1. CsAgPb2I6 (P4/mmm): mBJ mh* (harmonic average over directions) 0.805 mₑ
2. Mo3ReS5Se3 (Pm), +1.5% biaxial strain in the (001) plane: r2SCAN+rVV10 DOS near EF (about ±0.4 eV) 0.284 states/eV per atom
3. Ba2TiTaO6 (P4/mmm), on the lattice of Pb2TiTaO6: DFT-r2SCAN DOS near EF (about ±0.2 eV) 0.208 states/eV per atom
4. AsAlNSb (P3m1): r2SCAN+SOC (remark: doubtful: it includes the strain energy of another functional's geometry) enthalpy of formation 0.41 eV per atom